First-principles data

| Compound | Symmetry | System | Functional | Remark | Result |
|---|---|---|---|---|---|
| bare amorphous HfO2 surface | - | ligand transfer O* + NbF5 → O-NbF4* + F*, which hands F to a top Hf atom (originally bonded to 5 O), 1.19 nm² cell | r2SCAN+rVV10 | not checked against measurements; a higher saddle may lie on the way; one patch of a glass that a learned potential made | transition-state energy (relative to the separated reactants) -3.33 eV; reverse barrier 0.13 eV |
| rocksalt magnesium oxide | - | Pt_{Mg} center, in its lowest form at each charge | DD-r2SCAN | the supercell may bias an open shell's anisotropy; not checked against measurements | slope of the formation energy with tensile biaxial strain in the (001) plane (charge 0) -119 meV/%; slope of the formation energy with tensile strain under uniaxial stress along [110] (charge 0) -56 meV/% |
| a-InGaZnO (In:Ga:Zn = 5:1:3) | - | O atom (bonded to 3 In and 1 Zn; 2.61 Å from the defect) at an O vacancy (charge +2; the missing O was bonded to 2 In, 1 Ga and 1 Zn; nearest metals In at 2.3 Å, In at 2.3 Å, Zn at 2.5 Å, Ga at 2.9 Å and In at 3.3 Å) | r²SCAN | not checked against measurements; a learned potential made the glass; the structure isn't a minimum in HSE06; includes a lasting rearrangement of the glass; without the cell's charged background, about 0.2 eV higher per unit of positive charge; with the core hole its sign may differ | initial-state O 1s binding-energy shift (relative to its element's mean in the defect-free film) 0.05 eV; initial-state O 1s binding-energy shift (relative to the same atom without the defect) 0.20 eV |
| rutile TiO2 with 1 Al for Ti and 1 Sb for Ti in 16 formula units | - | lowest arrangement found, stress-free, space group Fmm2 | GGA-PBEsol | not checked against measurements | calculated band gap 1.78 eV |
| bare Rh(111) | - | etch step SF6(g) → 3 F (each on 1 Rh) + SF3 (near the surface, with no covalent bond to it), where the SF3 is held as a cation (SF6 breaking its S-F bond), 0.99 nm² cell | r2SCAN+rVV10 | not checked against measurements; r2SCAN+rVV10's magnetism here may be an artefact | activation barrier (from the adsorbed state) 0.51 eV; transition-state energy (relative to the separated reactants) 0.19 eV; reverse barrier 1.93 eV; overall barrier (largest rise from any state to a later one) 0.51 eV |
| porous organosilicate glass (SiCOH) with two methyl groups to three Si (modelled as Si27C18O45H54) | - | reaction Si-O + H2 → Si-H + H-O of one molecule with one Si-O bond, at one 1.63 Å bond picked as typical, with the attacked Si bonded to 3 O and 1 C, and the leaving O to 2 Si at an angle of 133° to the bond | rev-vdW-DF2 on r2SCAN+rVV10 geometries | barely checked against measurements; the glass is a bond-switching model; probably about 0.2 eV too low, to judge by coupled cluster on molecules | transition-state energy (relative to the free gas and the empty glass) 2.63 eV; activation barrier (from the molecule's lowest state beside the bond) 2.72 eV |
| Gd-substituted wurtzite GaN (8.33% cation-site substitution) | - | (0001) film at -2% biaxial strain, one quasi-random Ga44Gd4N48 cell, single domain | GGA-PBEsol | not checked against measurements | elastic constant C11 326 GPa; elastic constant C12 151 GPa; elastic constant C13 114 GPa; elastic constant C33 351 GPa; elastic constant C44 74 GPa |
| amorphous InGaZnO4 with 6.9 OH groups/nm² | - | N atom (in C8H25N4Sn; bonded to H, 2 C and Sn; donating an H bond to O) of reacted Sn(NMe2)4 (turned into C8H25N4Sn (with H from the slab, on Ga and O)), coverage 0.86 per nm² | HSE06 ΔSCF on r2SCAN+rVV10 geometries | its lab check passed, but had no case like this; one small patch, and a learned potential made the glass; the surface is metastable, as it has a lower form; other products may be lower | core-level N 1s binding energy (from the vacuum level of the adsorbate-free surface, calibrated to one measured line) 404.88 eV |
| star-C4 adsorbed on Al-terminated θ-CuAl2(001) | - | star-C4: three bare carbon atoms around a fourth | rev-vdW-DF2 | the surface itself rearranges | net Bader charge on the adsorbate -5.21 e; work function change on adsorption (one adsorbate per 1.46 nm²) 0.18 eV; highest harmonic wavenumber of the adsorbate 1148 cm-1 |
| surface reaction I2(ads) → 2 I(ads) on Si-terminated MoSi2(112) (tetragonal phase) | - | - | optB88-vdW//rev-vdW-DF2 | the same calculation in rev-vdW-DF2 missed its lab check; the saddle is mainly another motion than the bond's breaking | activation barrier from the adsorbed reactant 0.04 eV; energy of the transition state relative to the gas-phase reactant -1.26 eV |
| clean (10-10) surface of wurtzite ZnO | - | C atom (in C3H9Si; bonded to 3 H and Si; one of 3 alike) of the adsorbed product of the step SiMe3(NMe2) → SiMe3* + NMe2*, coverage 0.75 per nm² | HSE06 ΔSCF on r2SCAN+rVV10 geometries | its lab check passed, but had no case like this; the product may have lower forms | core-level C 1s binding energy (from the vacuum level of the adsorbate-free surface, calibrated to one measured line) 289.53 eV |
| Hf2Si | I4/mcm | - | rev-vdW-DF2 | - | highest phonon frequency, without LO-TO splitting 340 cm-1; zero-point energy 0.035 eV/atom; vibrational entropy at 298 K per mole of formula units 95.7 J/(mol K) |